DFT results

According to HSE06 on r²SCAN geometries, a Ga atom (bonded to 4 O; 2.62 Å from the defect) at an O vacancy holding two H (charge 0; as two H on metals; the missing O was bonded to 3 Ga; nearest metals Ga at 1.9 Å, Ga at 2.0 Å, Ga at 2.1 Å, Ga at 3.7 Å and Ga at 3.9 Å) in amorphous In-Ga oxide (In:Ga = 1:5) (remark: such values missed their lab check; a learned potential made the glass) has a NQCC C_Q for Ga-71 of 23.8 MHz.
At the LAK on r²SCAN geometries level, a Ga atom (with a share of the trapped electrons; neighbours O at 1.85, 1.93 and 2.03 Å; nearest metal Ga at 2.54 Å; 1.59 Å from the defect) at an O vacancy with one H 2.2 Å away (charge -1; as H on metal; the missing O was bonded to 2 Ga and 1 Zn; the metals nearest to the vacant site are Ga at 1.6 Å, Ga at 1.6 Å, Zn at 2.1 Å, Ga at 3.2 Å and Zn at 3.4 Å) in amorphous InGaZnO4 (cooled at 3 K/ps) (remark: such values missed their lab check; a learned potential made the glass; metals trap two of the electrons, and in HSE06 such forms are almost never as stable as charge +1) shows a NQCC C_Q for Ga-71 of -29.4 MHz and an electric field gradient asymmetry parameter of 0.54.